First-principles data

According to LAK, LiNbTe2 (P6_3/mmc) has an effective mass of electrons of 0.58 m_0.
According to TASK, CuAlSnS4 (I-4) has an effective mass of electrons of 0.51 m_0.
According to PBEsol, CsRbNa2Se2 (P4mm) has an effective mass of electrons of 0.24 m_0.
At the r2SCAN level, K2GaO2F (P-3m1) shows an effective mass of electrons of 0.42 m_0.
According to HISS, Zr4S7Te (R3m) has an effective mass of electrons of 0.33 m_0.
At the HSEsol+SOC level, ZnGePAs (Cc) (remark: doubtful) shows an effective mass of electrons of 0.21 m_0.
According to TM, RbKNa2Se2 (P4mm) has an effective mass of electrons of 0.25 m_0.
According to rVV10, H2InI2Br3 (P1) has an effective mass of electrons of 0.53 m_0.
According to r2SCAN+rVV10, Sc2Si2Se7 (C2/m) has an effective mass of electrons of 0.32 m_0.
According to HSE06, Rb2CsNbO4 (I-42m) has an effective mass of electrons of 0.53 m_0.
At the LDA level, Li2InCl3 (Immm) shows an effective mass of electrons of 0.57 m_0.
At the rev-vdW-DF2 level, MgSnF6 (C2/m) shows an effective mass of electrons of 0.65 m_0.
At the GLLB-SC level, CaMg2Sb2 (P-3m1) (+3% biaxial strain in the (0001) plane, other dimensions held) shows an effective mass of electrons of 0.32 m_0.
At the r2SCAN+D3(BJ) level, barium indate (Ba2In2O5) (I-42m) shows an effective mass of electrons of 0.37 m_0.
At the AM05 level, magnesium orthogermanate (Mg2GeO4) (I-42d) shows an effective mass of electrons of 0.36 m_0.
According to mBJ, In2BP3 (I-4m2) (remark: doubtful) has an effective mass of electrons of 0.31 m_0.
According to PBEsol, BaHfAs2O8 (C2/m) (remark: doubtful) has an effective mass of electrons of 0.50 m_0.
At the r2SCAN level, AlNbO4 (F-43m) shows an effective mass of electrons of 2.39 m_0.
At the r2SCAN+D3(BJ)-ATM level, ZnCd3Te4 (P3m1) shows an effective mass of electrons of 0.10 m_0.
At the BLYP level, LiNbS3 (R3c) shows an effective mass of electrons of 0.77 m_0.
At the SG4 level, InGa2Al2N5 (Imm2) shows an effective mass of electrons of 0.20 m_0.
According to AK13, CsCaIrH6 (F-43m) has an effective mass of electrons of 1.98 m_0.
According to r2SCAN+D3(BJ), xenon dichloride (XeCl2) (I4/mmm) (remark: doubtful) has an effective mass of electrons of 0.98 m_0.
According to r2SCAN, Al3B3P4As2 (P3m1) has an effective mass of electrons of 0.40 m_0.
At the PBEsol level, BaCaLaNbO6 (I-4) (remark: doubtful) shows an effective mass of electrons of 1.76 m_0.
At the r2SCAN level, CdPbO3 (R-3) (remark: doubtful: the gap is so narrow that the bands may be inverted) shows an effective mass of electrons of 0.12 m_0.
According to r2SCAN+SOC, Cs2Mg2SnTe4 (C2/m) (remark: doubtful) has an effective mass of electrons of 0.45 m_0.
At the PBEsol level, Cs2MgI2Br2 (I4/mmm) shows an effective mass of electrons of 0.37 m_0.
According to HSE06, MgHfIrGa (F-43m) has an effective mass of electrons of 1.24 m_0.
According to OFR2, AgHg2AlTe4 (I-42m) has an effective mass of electrons of 0.04 m_0.
At the r2SCAN+rVV10+SOC level, PbTiF6 (Fm-3m) shows an effective mass of electrons of 3.39 m_0.
At the LDA level, Ba2CaSe3 (P-3m1) shows an effective mass of electrons of 0.37 m_0.